PdSbO<sub>4</sub> (I4<sub>1</sub>md) by DFT-r2SCAN → maximum atomic magnetic moment μ<sub>max</sub> 0.66 μ_B, μ_0M_s 0.17 T, magnitude of the spin polarization at the Fermi level 99 %, energy change from FM to the most stable non-FM ordering 13 meV per magnetic atom